DFT results

With r2SCAN, we obtain for Ba2ZrHfO6 (P4/mmm) an electron effective mass of 0.53 m_0. Calculations on orthorhombic CsRb₃Na₂O₆ (cesium rubidium sodium oxide) (Pmm2) with WC yield an electron effective mass of 1.66 m_0. Calculations on a 2D form of r-boron nitride (R3m) (3 layers) with LDA (VWN) yield an electron effective mass of 0.49 m_0. With LDA, we obtain for Sn3GeSi8 (C2) (remark: doubtful: it relaxed to a cell whose proportions differ from the given one's by over 8%) an electron effective mass of 0.26 m_0. With PBE, we obtain for monoclinic LaLu₅ScAlO₁₂ (Cm) an electron effective mass of 0.43 m_0. Calculations on tetragonal Ag₄WO₄ (silver tungsten oxide) (I4/mmm) with PBE yield an electron effective mass of 0.28 m_0. With GLLB-SC, we obtain for monoclinic MgZnBr₄ (magnesium zinc bromide) (C2/m) (remark: doubtful) an electron effective mass of 0.72 m_0. With GLLB-SC, we obtain for a sheet of Mo4TeSeS6 an electron effective mass of 0.59 m_0. Calculations on trigonal ScGe₂SbS₅ (P3m1) with LDA (remark: doubtful) yield an electron effective mass of 0.73 m_0. With PBE, we obtain for La4Hf2ZrO12 (R-3) an electron effective mass of 1.49 m_0. Calculations on AlIn3O6 (R3) with RPBE yield an electron effective mass of 0.21 m_0. With PBE+D3(BJ), we obtain for cubic CsRbGeF₆ (F-43m) an electron effective mass of 0.70 m_0. Calculations on trigonal TiAsCl (P3m1) with PBE+D3(BJ) (remark: doubtful) yield an electron effective mass of 4.32 m_0. Calculations on InGaS3 (R3c) with optB88-vdW (remark: doubtful: the gap is so narrow that the bands may be inverted) yield an electron effective mass of 0.07 m_0. With r2SCAN+rVV10, we obtain for monoclinic HfPtS₄ (hafnium platinum sulfide) (P2/m) (remark: doubtful: the cell's symmetry or starting geometry may have kept it from a lower structure) an electron effective mass of 0.43 m_0. With LDA, we obtain for cubic CaCo₂S₄ (calcium cobalt sulfide) (Fd-3m) an electron effective mass of 0.58 m_0.